- bare anatase TiO2(101), surface Ti atom (bonded to 5 O; 4.5 Å below the adsorbate-free surface's top heavy atom) beside reacted XeF2 (split into Xe (with no bond to the surface) and 2 × F (on Ti)), coverage 0.86 per nm²: HSE06 ΔSCF on r2SCAN+rVV10 geometries (remark: its lab check passed, but had no case like this; its calibration, in a metal, may not carry over; other products may be lower; less sure for a transition metal in a compound) Ti 2p3/2 binding energy (referenced to the vacuum level of the adsorbate-free surface, calibrated to one measured line) 463.51 eV